{"formula": "AlIn3As4", "sg": "No. 215", "case": "point defect Re_In, ordered alloy", "xc": "r²SCAN+rVV10", "distance from the Re atom to its nearest neighbour, As (charge +2) [Å]": 2.42, "displacement of the Re atom from the lattice site (charge +2) [Å]": 0.02, "distance from the Re atom to its nearest neighbour, As (charge +1) [Å]": 2.41, "displacement of the Re atom from the lattice site (charge +1) [Å]": 0.02, "distance from the Re atom to its nearest neighbour, As (charge 0) [Å]": 2.41, "displacement of the Re atom from the lattice site (charge 0) [Å]": 0.01}